Calculated properties

* Sn$_{4}$CGe$_{3}$ (space group P3m1), under +5.4% shear between [0001] and [1$\bar{1}$00]: r2SCAN electronic DOS in a window of about ±0.2 eV centered on the Fermi energy 0.225 states/eV per atom, E(ε) − E(0) 6.446 meV atom⁻¹, stress in shear 1.563 GPa
* W$_{2}$Pd$_{3}$Pt$_{3}$ (space group C222): PBEsol electronic DOS in a window of about ±0.2 eV centered on the Fermi energy 0.653 states/eV per atom, G$_{Hill}$ 121.8 GPa, E$_{Hill}$ 320.8 GPa, Hill-averaged Poisson ratio 0.316, polycrystalline P-wave velocity 5.032 km/s, speed of sound (shear waves, polycrystal) 2.609 km/s
* HfV$_{2}$In (space group P4/mmm), at the lattice parameters of HfZr$_{2}$In: r2SCAN electronic DOS in a window of about ±0.2 eV centered on the Fermi energy 1.026 states/eV per atom, spin polarization P close to the Fermi level -16.55 %, G$_{Hill}$ 36.04 GPa, E$_{Hill}$ 82.94 GPa, C$_{11}$ 75.07 GPa, C$_{12}$ 31.33 GPa
* MgRh6Pt (space group C2/m), at 7.5 GPa: r2SCAN electronic DOS in a window of about ±0.2 eV centered on the Fermi energy 1.061 states/eV per atom
* La3SnN2 (space group I4/mmm), at 3 GPa: r2SCAN electronic DOS in a window of about ±0.2 eV centered on the Fermi energy 0.489 states/eV per atom
* Cu$_{2}$Ni (space group P$\bar{3}$m1): r2SCAN+rVV10 electronic DOS in a window of about ±0.2 eV centered on the Fermi energy 0.560 states/eV per atom, avg. Fermi velocity v$_{F}$ 5.038 10⁵ m/s
* Hf$_{4}$TiMo (space group Amm2): r2SCAN electronic DOS in a window of about ±0.2 eV centered on the Fermi energy 1.050 states/eV per atom
* CaRuFeP$_{2}$ (space group I$\bar{4}$m2): WC electronic DOS in a window of about ±0.2 eV centered on the Fermi energy 0.381 states/eV per atom
* cubic BaFeO$_{3}$ (space group Pm$\bar{3}$m), -1.2% [111] uniaxial strain: PBEsol electronic DOS in a window of about ±0.2 eV centered on the Fermi energy 0.230 states/eV per atom, spin polarization P close to the Fermi level -22.19 %, largest local spin magnetic moment μ$_{spin}$ 2.826 Bohr magnetons, E(ε) − E(0) 1.784 meV atom⁻¹, uniaxial stress (tension positive) -3.571 GPa
* Nb$_{6}$FeBi$_{2}$ (space group P$\bar{6}$2m), biaxially strained by -4.5% in the (11$\bar{2}$0) plane: r2SCAN electronic DOS in a window of about ±0.2 eV centered on the Fermi energy 0.742 states/eV per atom, E(ε) − E(0) 47.75 meV atom⁻¹, avg. in-plane stress (+ = tension) -9.197 GPa
* Ni2CuIn5 (space group Imm2), at 8 GPa: PBEsol electronic DOS in a window of about ±0.2 eV centered on the Fermi energy 0.402 states/eV per atom
* Zr$_{2}$Au$_{4}$Zn$_{3}$ (space group C2/m): HSE06 electronic DOS in a window of about ±0.2 eV centered on the Fermi energy 0.346 states/eV per atom
* rutile vanadium dioxide (space group P4$_{2}$/mnm), +2.4% axial strain along [110] at fixed cross-section: PBEsol electronic DOS in a window of about ±0.2 eV centered on the Fermi energy 0.525 states/eV per atom, spin polarization P close to the Fermi level 83.92 %, largest local spin magnetic moment μ$_{spin}$ 1.047 Bohr magnetons, E(ε) − E(0) 8.238 meV atom⁻¹, uniaxial stress (tension positive) 11.43 GPa
* Cr$_{2}$Hf$_{2}$C$_{3}$ (space group R3m), biaxially strained by +2% in the (10$\bar{1}$0) plane: AM05 (remark: doubtful: the average over energy may be far from the value at the Fermi level itself, and can even change the other way) electronic DOS in a window of about ±0.2 eV centered on the Fermi energy 0.315 states/eV per atom
* A15 Nb3Al (space group Pm-3n): PBEsol electronic DOS in a window of about ±0.2 eV centered on the Fermi energy 1.530 states/eV per atom
* NbRuCu (space group I4mm): r2SCAN+rVV10 electronic DOS in a window of about ±0.2 eV centered on the Fermi energy 0.637 states/eV per atom, avg. Fermi velocity v$_{F}$ 2.075 10⁵ m/s